DFT results

Task: estimate the DFT (r2SCAN) result for an O atom (bonded to 3 In; 3.03 Å from the defect) at an O vacancy with one H 2.6 Å away (charge -1; as H on metal; the missing O was bonded to 2 In and 1 Ga; the metals nearest to the vacant site are Ga at 1.6 Å, In at 1.9 Å, In at 2.0 Å, Ga at 3.6 Å and In at 3.7 Å) in amorphous indium-gallium oxide (1:1 In:Ga) (remark: such values missed their lab check; a learned potential made the glass; metals trap two of the electrons, and in HSE06 such forms are almost never as stable as charge +1).
Answer: quadrupole coupling C_Q of ¹⁷O 4.22 MHz and field-gradient asymmetry η 0.15

Q: What does LAK on r²SCAN geometries give for a Ga atom (neighbours O at 1.83, 1.84 and 1.92 Å; H at 1.60 Å; nearest metal Ga at 3.06 Å; 1.6 Å from the defect) at an O vacancy holding two H (charge +2; as one H on metal and a hydroxyl; the missing O was bonded to 3 Ga; nearest metals Ga at 1.9 Å, Ga at 2.3 Å, Ga at 2.5 Å, Ga at 2.7 Å and Ga at 2.9 Å) in amorphous Ga2O3 (a-Ga2O3) (remark: such values missed their lab check; a learned potential made the glass; the sign means little, as η is near 1)?
A: The quadrupole coupling C_Q of ⁷¹Ga is 22.4 MHz and the field-gradient asymmetry η is 0.96.